DFT results

formula & symmetry & system & theory & remark & result \\
\hline
cubic BAs & F-43m & S on As's site, charge +1, no free-carrier scattering & HSE06 (partly with r2SCAN force constants) + T-matrix and Boltzmann transport & the same calculation in r2SCAN missed its lab check on dopants that give free carriers & lattice thermal conductivity κL (300 K, 1e17 defects/cm³) 1610 W/m·K; κL at room temperature with 1 × 10¹⁸ defects/cm³ 1450 W/m·K; κph (T = 300 K, n_def = 1 × 10¹⁹ cm⁻³) 826 W/m·K; phonon thermal conductivity at room temperature and a defect density of 1 × 10²⁰ cm⁻³ 269 W/m·K; kL (300 K, defect conc. 1e21 cm⁻³) 100 W/m·K \\
Si DB backed by three N atoms near the interface of Si₃N₄ with the polar faces of Al₀.₂₅Ga₀.₇₅N & - & 1.0 Å into the amorphous Si3N4 from interface 2, the N face, (000-1), of Al0.25Ga0.75N against Si3N4, total charge 0, reaction: among the atoms of Si• + HCl, a step that breaks N-Si and Si-H and forms N-H and Si-Cl & hybrid DFT (HSE06) & one path at one site in one model; the dangling bond's spin starts on another atom; not checked against measurements & initial-state energy relative to the isolated neutral dangling bond and gas-phase HCl 0.27 eV; reaction energy referenced to isolated reactants, with the products fully separated 0.82 eV \\
a stack of α-In2Se3 (fourfold side down), α-In2Se3 (fourfold side up) and α-In2Se3 (fourfold side down) (bottom to top) in AbBcA BcAaB AbBcA stacking & - & sites lettered from the bottom, anions in capitals & r2SCAN+rVV10 & not checked against measurements & in-plane lattice parameter a constrained to the monolayer value 4.028 Å; magnitude of the electrostatic potential step across a lone α-In2Se3 layer on this lattice 1.364 V; binding energy per pair of adjacent layers 15.70 meV/Å²; electrostatic potential difference (vacuum above minus vacuum below) -1365.6 mV; out-of-plane 2D polarisation (positive upwards) -12.091 pC/m \\
clean MgO(100) slab & - & reaction Mg* + CH3COOH(g) → Mg(CH3COO)* + H* (on O) at a top Mg atom (originally bonded to 5 O), lateral cell area of 1.41 nm² & ωB97M-V//r2SCAN+rVV10 & not checked against measurements & ΔE_rxn for the ligand-uptake step -1.57 eV \\
electron-impact fragmentation of SiH₂(CO) gas into the cation SiH(CO)⁺ and the atomic anion H⁻ & - & - & CCSD(T)//ωB97X-D3(BJ) & not checked against measurements & thermochemical onset at 0 K 10.28 eV \\
aqueous cleavage of the Si-O bond of Si(OSiH3)2(CH3)-OSiH3 (a cluster model of a low-k organosilicate) by H2O2 (keeping its O-O bond) & - & 3 extra explicit H2O, [etchant] = 1 M, associative pathway & ωB97M-V/C-PCM//B3LYP-D4 & this method missed its lab check & relative Gibbs energy of the pre-reactive complex (25 °C, separated reactants as zero) 34.4 kJ/mol; Gibbs energy of the addition intermediate at 25 °C measured from the isolated reactants 116.2 kJ/mol; relative Gibbs energy of the post-reaction complex (25 °C, separated reactants as zero) 47.2 kJ/mol \\
the gas-phase dissociation SiCl2(OtBu) → SiCl(OtBu) + Cl & - & - & ωB97M-V//ωB97X-D3(BJ) & not checked against measurements & dissociation energy at 0 K 2.61 eV \\
gaseous [ZnBr2]2 & - & name: zinc dibromide dimer & ωB97M-V//ωB97X-D3(BJ) & - & Zn 4s contribution to the orbital occupied by the extra electron in the rearranged anion 59 %; Br 4p contribution to the orbital occupied by the extra electron in the rearranged anion 27 %; attached-electron orbital fraction outside the space of occupied free-atom shells at the rearranged anion geometry 12 %; √⟨r²⟩ for the orbital holding the added electron in the rearranged anion 2.2 Å \\
unsupported (010) nanosheet comprising 4 cationic layers of orthorhombic Pca21-HfO₂ & - & polar axis [001], F-substituted surfaces, 2 O per 26 Å² on each face exchanged for 2 F apiece & r2SCAN+rVV10 & not checked against measurements & relative energy of the parent bulk polymorph, referenced to bulk monoclinic P21/c 44.8 meV per cation \\
amorphous In-Zn oxide (In:Zn = 2:1) & - & O atom (neighbours Zn at 1.99 Å (which has 4 O), Zn at 2.00 Å (4 O), In at 2.06 Å (5 O), In at 2.12 Å (5 O); 2.47 Å from the defect) at an O vacancy holding two H (charge +1; as two H on metals; the missing O was bonded to 3 In and 1 Zn; nearest metals In at 2.2 Å, In at 2.2 Å, In at 2.5 Å, Zn at 2.6 Å and In at 3.3 Å) & LAK on r2SCAN geometries & a learned potential made the glass; the structure isn't a minimum in HSE06; this form is never the stable one in HSE06 & isotropic hyperfine interaction constant of the ¹⁷O nucleus -31.0 MHz; ¹⁷O hyperfine principal value (smallest in magnitude) -12.1 MHz; ¹⁷O hyperfine principal value (intermediate in magnitude) -12.5 MHz; largest-magnitude principal value of the ¹⁷O hyperfine tensor -68.3 MHz \\
CCHCHCHCH ring adsorbed on Ir(111) & - & - & optB88-vdW//rev-vdW-DF2 & the same calculation in rev-vdW-DF2 missed its lab check & ΔEf [CH₄(g)/H₂(g) reference] 4.94 eV \\
gas-phase reaction WH₆⁻ → WH₅⁻ + H & - & - & ωB97M-V//ωB97X-D3(BJ) & not checked against measurements & fragmentation energy at 0 K 2.78 eV \\
(0001) face of beta-Si₃N₄ carrying 6.0 NH₂ sites and 6.0 NH sites per nm² & - & band of the twist of NH2 bonded to two Si (mixed with the Mo-N stretch of N bonded to Mo and Si; one mode per cell) at the reacting site before the step N-MoF5* + N2H4 → N-MoF4(NHNH2)* + HF (earlier: MoF6 binds at N-H and loses F as HF; one surface proton had also moved), lateral cell size 1.5 nm² & rev-vdW-DF2 & such values missed their lab check in r2SCAN+rVV10 & ω_harm 1121 cm^-1 \\
the gas-phase ion-pair formation e⁻ + SnH2(NMe2) → SnH(NMe2)⁺ + H⁻ + e⁻ & - & - & PBE0-D3(BJ)//ωB97X-D3(BJ) & not checked against measurements & thermochemical onset at 0 K 8.53 eV \\
the aqueous cleavage of the Si-H bond of SiH(SiH3)2-H (a cluster model of silicon) by HF2⁻ with NH4⁺ & - & 3 further explicit waters, etchant at 1 mol/L, its parts already together, associative path & LC-ωPBE-D3(BJ)/SMD//B3LYP-D4 & this method missed its lab check; the change with temperature is unreliable & common logarithm of the transition-state theory (TST) rate per bond per second with 1 molar pre-associated etchant at 80 °C -1.5 \\
SiCl2I2 adsorbed on Ru/Si-terminated CsCl-type RuSi(110) & - & - & detailed balance with unit sticking on rev-vdW-DF2 & this method missed its lab check on binding energies; some starts fell apart, so it may be short-lived & log10 k_des (s⁻¹) at 200 °C 6.3; log10 k_des (s⁻¹) at 300 °C 8.1; log10 k_des (s⁻¹) at 400 °C 9.3 \\
the aqueous cleavage of the Si-O bond of Si(OH)2F-OSi(OH)3 (a cluster model of SiO2) by H2O2 (keeping its O-O bond) & - & 3 further explicit waters, etchant at 1 mol/L, associative path & LC-ωPBE-D3(BJ)/SMD//B3LYP-D4 & this method missed its lab check; the change with temperature is unreliable & per-bond log10 TST rate (rate in s⁻¹) for 1 M etchant at T = 80 °C -1.1 \\
O_i defect in amorphous In-Ga-Zn oxide, cation ratio In:Ga:Zn = 5:1:3 & - & site hosting a peroxo group at net defect charge 0, with Ga–O (1.87 Å) and In–O (2.20 Å) bonds to one atom and two Zn–O bonds (1.98, 2.07 Å) to the other & hybrid DFT (HSE06) & a learned potential made the glass; not checked against measurements, and a related check on crystals missed; a single hole may be bound too weakly; one site in one model & (0/-1) thermodynamic transition level below the conduction band edge 0.23 eV; (-1/-2) thermodynamic transition level below the conduction band edge 0.80 eV; (0/-1) thermodynamic transition level above the valence band edge 1.90 eV; (-1/-2) thermodynamic transition level above the valence band edge 1.34 eV \\
Y-O bond scission by aqueous HF₂⁻ in Y(OH)₂(H₂O)-OSi(OH)₃ (a model cluster for Y silicate) & - & 3 extra explicit H2O, [etchant] = 1 M, incoming ligand coordinates to the metal first & PBE0-D3(BJ)/SMD//B3LYP-D4 & this method missed its lab check; includes the metal's uptake of water; the metal may hold too few waters; forms with a further bridge, which can be much lower, were left out & ΔG of INT3 vs. separated reactants (bond intact, new ligand other than H2O on the metal, 25 °C) -85.7 kJ/mol; relative Gibbs energy of TS4 (Y-O bond breaking, 25 °C, separated reactants set to zero) -62.5 kJ/mol; relative Gibbs energy of the post-reaction complex (25 °C, separated reactants as zero) -71.4 kJ/mol \\
CH₃F/W(110) & - & - & optB88-vdW//rev-vdW-DF2 & the same calculation in rev-vdW-DF2 missed its lab check on binding energies & adsorption free energy in the harmonic approximation at 200 °C and 10 Pa 0.68 eV; adsorption free energy in the harmonic approximation at 300 °C and 10 Pa 0.89 eV; adsorption free energy in the harmonic approximation at 400 °C and 10 Pa 1.09 eV \\
rupture of the Sn–O linkage of Sn(OH)₃-OSn(OH)₃ (a molecular model of SnO₂) in water on attack by HO₂⁻ (whose O–O linkage stays intact) & - & 3 extra explicit H2O, [etchant] = 1 M, incoming ligand coordinates to the metal first & ωB97M-V/SMD//B3LYP-D4 & this method missed its lab check; includes the metal's uptake of water; the metal may hold too few waters; forms with a further bridge, which can be much lower, were left out & ΔE_elec of the product complex vs. separated reactants -176.9 kJ/mol \\
(101) surface of α-cristobalite SiO₂ with a single-silanol density of 4.9 nm⁻² & - & etch step (*O)3SiH + H2O(g) → (*O)3Si(OH) + H2(g) (H2O replacing H), periodic slab with a lateral area of 1.63 nm² & HSE06-D3(BJ)//r2SCAN+rVV10 & - & calculated band gap of the thin slab before the reaction step, including surface states 7.73 eV; vacuum-referenced highest occupied eigenvalue of the slab prior to the step -9.00 eV; slab conduction band minimum (CBM) including surface states, relative to vacuum, before reaction -1.27 eV; calculated band gap of the thin slab at the transition state, including surface states 7.05 eV; calculated HOMO–LUMO gap of the thin slab after the step (including surface states, any gaseous product removed) 7.75 eV; E_HOMO − E_vac of the slab (after the step, any gaseous product desorbed) -9.19 eV \\
AlPt & P2₁3 & free-standing (100) slab, 0.98 nm thick,, 8-atomic-layer slab, Al/Pt termination on both sides, each cleaved 0.92 Å above the next Al/Pt layer, in-plane current along the more conductive <100> direction at 300 K & DFT (r2SCAN) & not checked against measurements & conductance per unit width in the ballistic limit 5.30 G₀/nm; ballistic conductance per unit area 0.421 ×10¹⁵ S/m²; ballistic G/A as a fraction of the bulk value 2.08; ratio of electrical conductivity to that of the bulk for a common constant relaxation time 1.95 \\
wurtzite-phase ZnO(0001) hydroxylated to a coverage of 5.6 bridge-bonded OH per nm² & - & reaction O-H* + HfCl4 → O-HfCl3* + HCl, lateral cell area: 1.08 nm² & HSE06-D3(BJ)//r2SCAN+rVV10 & r2SCAN+rVV10 missed its lab check on barriers; includes a rearrangement of the surface; other bonds change too; the polar slab has an unscreened field & ΔE‡ (from the adsorbed state) 0.99 eV \\